Calculated properties

Q: What does LAK ΔSCF on r2SCAN geometries give for the O atom (of those within 4 Å) whose 1s level changes most at an O vacancy (charge +2) in amorphous In-Zn-O with In:Zn = 1:2 (remark: not checked against measurements; a learned potential made the glass; without the cell's charged background, about 0.2 eV higher per unit of positive charge; some sites aren't minima in HSE06; some sites include a lasting rearrangement of the glass)?
A: The core-level O 1s binding-energy shift (relative to its element's mean in the defect-free film, mean over 8 sites) is 0.39 eV, the core-level O 1s binding-energy shift (relative to its element's mean in the defect-free film, lowest of 8 sites) is 0.10 eV and the core-level O 1s binding-energy shift (relative to its element's mean in the defect-free film, highest of 8 sites) is 0.56 eV.

Task: estimate the r²SCAN result for polar o-HfO2 with 6.25% of the cations replaced by Ti (uniform switching through the tetragonal structure, (111) film, ε_biax = -3%, one quasirandom Hf30Ti2O64 cell) (remark: not checked against measurements).
Answer: switching barrier 35.1 meV per formula unit, energy of the reversed state relative to the start, with the dopants left in place -4.3 meV per formula unit and spontaneous polarization (half the charge switched along c) 57.6 μC/cm²

Q: What does PBE0-D3(BJ) on r2SCAN+rVV10 geometries give for one CO2 molecule in Si30C10O55H30 model of organosilicate glass (SiCOH) with a methyl-to-silicon ratio of 1:3 (passing through one cell's bottleneck ring (11 Si, 11 O), centered 1.64 Å from the nearest glass atom before insertion, nearest contact O···H = 2.38 Å) (remark: not checked against measurements; the glass is a bond-switching model)?
A: The barrier to permeation (highest point of the easiest path through the glass, relative to the free gas) is 0.34 eV and the barrier to diffusion (highest point of the easiest path through the glass, relative to the lowest site) is 0.71 eV.

Q: What does RPBE//rev-vdW-DF2 give for Al–I bond scission of AlI* to Al* + I* over Mo(321) (remark: this method puts whole depositions too far uphill)?
A: The reaction energy (each species adsorbed separately) is -0.29 eV.

Task: estimate the CCSD(T)//ωB97X-D3(BJ) result for the gas-phase dissociative ionization e⁻ + BMe2(NHMe) → BMe2⁺ + NHMe + 2 e⁻ (remark: not checked against measurements).
Answer: thermochemical threshold energy at 0 K 11.67 eV

Q: What does PBEsol give for an ordered alloy with Sb substituting for 1 of 16 Si atoms in elemental silicon (space group Fd-3m) (neutral Si15Sb supercell, space group F-43m, (111)[11-2] shear, all other stress components relaxed)?
A: The true shear stress (at 21% shear strain) is 4.99 GPa, the true shear stress (at 24.5% shear strain) is 5.37 GPa, the true shear stress (at 28% shear strain) is 5.56 GPa, the true shear stress (at 31.5% shear strain) is 5.57 GPa and the true shear stress (at 35% shear strain) is 5.41 GPa.

Q: What does r²SCAN give for an O atom (bonded to 2 Ga and 1 Zn; 3.28 Å from the defect) at an O vacancy holding one H (charge +1; as H on metal; the missing O was bonded to 2 Ga and 2 Zn; nearest metals Zn at 1.6 Å, Zn at 1.9 Å, Ga at 3.1 Å, Zn at 3.1 Å and Ga at 3.2 Å) in amorphous Ga-Zn-O with Ga:Zn = 1:1 (remark: such values missed their lab check; a learned potential made the glass; includes a lasting rearrangement of the glass)?
A: The quadrupole coupling C_Q of ¹⁷O is 6.64 MHz and the field-gradient asymmetry η is 0.59.

Task: estimate the LAK on r2SCAN geometries result for a Zn atom (bonded to 4 O; 3.58 Å from the defect) at an O vacancy holding one H (charge -1; as H on metal; the missing O was bonded to 2 In, 1 Ga and 1 Zn; nearest metals Zn at 1.8 Å, In at 1.8 Å, Ga at 1.9 Å, In at 2.7 Å and Ga at 3.3 Å) in melt-quenched amorphous InGaZnO4 (quench rate 270 K/ps) (remark: such values missed their lab check; a learned potential made the glass; it may ionize in a larger cell; metals trap two of the electrons, and in HSE06 such forms are almost never as stable as charge +1; includes a lasting rearrangement of the glass).
Answer: quadrupole coupling C_Q of ⁶⁷Zn 34.1 MHz

Task: estimate the r²SCAN result for antimony-doped Si3Ge (P-4m2) containing 7.5×10²⁰ cm⁻³ of substitutional Sb_Ge (6.25% of that sublattice) (neutral dopants arranged periodically in an ordered alloy, cell fixed to the undoped r2SCAN cell) (remark: the same calculation in HSE06 missed its lab check).
Answer: change from spin-orbit coupling in the optical effective mass (undoped host with as many electrons in rigid bands) 0.0 %

Q: What does transition-state theory on ωB97M-V//r2SCAN+rVV10 give for the reaction O-[C4H12NSi]* + AlMe2(OiPr) → O-AlMe(OiPr)* + [C4H12NSi]Me (AlMe2(OiPr) = isopropoxodimethylaluminium) at a full inhibitor layer of bis(dimethylamino)dimethylsilane (bound by SiMe2(NMe2)2 + H* → SiC4H12N* + C2H7N; 1.8 per nm²), less one molecule per cell, on amorphous Al2O3 surface with an OH density of 7.2 nm⁻² (1.11 nm² supercell, gas pressure 10 Pa) (remark: not checked against measurements; from a constrained structure, not a true saddle; one patch of a glass that a learned potential made; other bonds change too; the slab has a lower form; with estimated vibrations)?
A: The log10 of the rate constant of the reaction from the adsorbed state in s⁻¹ (250 °C) is -3.4.

Task: estimate the r2SCAN+rVV10 result for the etch step (*O)3Si(CH3) + HCl(g) → (*O)2SiCl(CH3) + *OH (HCl breaking the Si-O back bond) on a-SiO2 (4.1 Si-CH3/nm²) (at the silicon atom originally bound to oxygen at 1.62, 1.64 and 1.67 Å and to carbon at 1.85 Å, with the 1.62 Å bond being cleaved, 1.45 nm² slab model) (remark: not checked against measurements; may include the release of crowding strain; one patch of a glass that a learned potential made; one site of one small amorphous model).
Answer: reaction energy (from the separated reactants to the product) 0.61 eV

Q: What does PBEsol on r2SCAN+rVV10 geometries give for a substrate-free HfO2 film 8 cation layers thick, cut parallel to the (-111) plane of the monoclinic P21/c crystal (4 × (O → 2 F) per face per cell, cell area 44 Å²) (remark: not checked against measurements)?
A: The surface energy (mean of both faces, relative to the crystal and free HF and H2O at 0 K) is -0.89 J/m², the energy relative to the bulk monoclinic (P21/c) phase and free HF and H2O at 0 K is -151.4 meV per cation, the energy change from the bare film (per O replaced by 2 F, taking up HF and giving off H2O, negative if favorable) is -1.405 eV and the magnitude of the difference between its faces' vacuum levels is 0.00 eV.

Q: What does RPBE on rescaled r2SCAN geometries give for a free-standing (111) nanofilm (thickness 2.22 nm) of iridium (space group Fm-3m) (thickness 10 ML, temperature 300 K, current direction [1-21]) (remark: not checked against measurements)?
A: The ballistic conductance per width (Fermi level shifted by -0.2 eV) is 48.3 G₀/nm, the ballistic conductance per width (Fermi level shifted by -0.1 eV) is 48.1 G₀/nm, the ballistic conductance per width (Fermi level shifted by +0.1 eV) is 48.8 G₀/nm and the ballistic conductance per width (Fermi level shifted by +0.2 eV) is 45.8 G₀/nm.

Task: estimate the ωB97X-D3(BJ) result for gaseous Sb(vinyl) (name: vinylantimony).
Answer: zero-point energy 1.124 eV, lowest harmonic wavenumber 248 cm-1 and highest harmonic wavenumber 3220 cm-1

Task: estimate the ωB97M-V//ωB97X-D3(BJ) result for the gas-phase dissociative ionization e⁻ + Co(CO)2(NO)(NCMe) → Co(CO)2(NCMe)⁺ + NO + 2 e⁻ (NCMe: acetonitrile) (remark: not checked against measurements; spin-contaminated).
Answer: thermochemical threshold energy at 0 K 7.13 eV

Q: What does PBEsol give for Ca-substituted perovskite BaTiO3 (1 Ca on Ba sites per 8 formula units) (stress-free, space group Cm, pseudocubic axes a ≤ b ≤ c) (remark: the same calculation in PBEsol on the r2SCAN+rVV10 structure missed its lab check; functionals give different space groups)?
A: The optical permittivity along a is 6.14, the optical permittivity along b is 6.14 and the optical permittivity along c is 5.77.

Task: estimate the r2SCAN+rVV10 result for HfO2:Nd (Pca2₁, 6.25% cation-site substitution, 1.56% of O sites vacant for charge balance) (fully relaxed, one Hf30Nd2O63 SQS, uniform shift-across (SA) switching path through Pbcm, O passing through the cation planes) (remark: not checked against measurements).
Answer: switching barrier 155.0 meV per formula unit, energy of the reversed state relative to the start, with the dopants left in place 5.0 meV per formula unit and spontaneous polarization (half the charge switched along c) 66.5 μC/cm²

Q: What does r2SCAN+rVV10 give for one N2 molecule in non-crystalline silicon oxycarbide containing 9 atom % C but no H (simulation cell Si42C10O64) (at the TS, bottleneck of one cell, ring = 9 Si + 9 O, d(bottleneck center–nearest atom) = 2.44 Å in the unperturbed host, guest–host d_min = 2.56 Å for N···O) (remark: the glass is a bond-switching model; for the intact gas, which may also react with the glass)?
A: The harmonic wavenumber of the guest with the glass held still (highest mode) is 2500 cm-1, the harmonic wavenumber of the guest with the glass held still (2nd highest mode) is 240 cm-1, the harmonic wavenumber of the guest with the glass held still (3rd highest mode) is 190 cm-1, the harmonic wavenumber of the guest with the glass held still (4th highest mode) is 170 cm-1 and the harmonic wavenumber of the guest with the glass held still (5th highest mode) is 140 cm-1.

Task: estimate the r2SCAN ΔSCF result for amorphous In-Ga-Zn-O (In:Ga:Zn = 3:1:2) (pristine structure from quench run 5) (remark: such values missed their lab check; a learned potential made the glass).
Answer: change in the mean binding-energy difference O 1s less In 3d (relative to crystalline In2O3) 0.12 eV, change in the mean binding-energy difference O 1s less Ga 2p (relative to crystalline β-Ga2O3) -0.32 eV and change in the mean binding-energy difference O 1s less Zn 2p (relative to crystalline ZnO) -0.31 eV

Q: What does DD-RSH-CAM give for Mn in an interstitial position in 2H-tungsten(IV) selenide (space group P6_3/mmc)?
A: The distance from the Mn atom to its nearest neighbour, Se (charge +2) is 2.59 Å and the distance from the Mn atom to its nearest neighbour, Se (charge +1) is 2.60 Å.

Q: What does HSE06 give for an Al atom (bonded to 5 O at 1.72 to 2.21 Å; 1.9 Å into the amorphous Al2SiO5 from the interface at the Ga face (0001) of GaN) in a stack of Al2SiO5 on GaN(0001) (remark: one small model of the interface)?
A: The intrinsic-atomic-orbital (IAO) charge of Al (ground state) is 1.32 e.

Q: What does TASK on r2SCAN geometries give for boron-doped Si3Ge (P-4m2) containing 1.9×10²⁰ cm⁻³ of substitutional B_Ge (1.56% of that sublattice) (periodically doped ordered alloy, neutral impurities, r2SCAN cell parameters from before doping, excluding SOC) (remark: not checked against measurements)?
A: The band velocity relative to the undoped band's (corrected for the array's band folding, at the Fermi surface) is 0.99, the spectral weight kept by the unfolded band (at the Fermi surface) is 98 %, the share of the band on B (at the Fermi surface) is 0.8 % and the share of the band on the replaced atom before doping (at the Fermi surface) is 0.6 %.

Task: estimate the rev-vdW-DF2//r2SCAN+rVV10 result for an inhibitor layer of butylamine (bound by BuNH2 → C4H10N* + ½ H2) on bare TiN(100) surface (1.78 nm² supercell) (remark: r2SCAN+rVV10 missed its lab check on layers' densities and losses).
Answer: reaction energy per added molecule (from 3.9 to 4.5 per nm²) -0.67 eV, reaction energy per added molecule (from 4.5 to 5 per nm²) -0.95 eV and reaction energy per added molecule (from 5 to 5.6 per nm²) -0.71 eV

Q: What does LAK on r2SCAN geometries give for 3C-SiC (F-43m) with As on 6.25% of the C sites (3.0×10²¹ cm⁻³) (periodic array of neutral dopants, at the undoped r2SCAN lattice, no spin-orbit coupling) (remark: not checked against measurements)?
A: The Fermi level above the conduction band edge (undoped host with as many electrons in rigid bands) is 0.940 eV and the density of states at the Fermi level (undoped host with as many electrons in rigid bands) is 5.6e+21 per eV per cm³.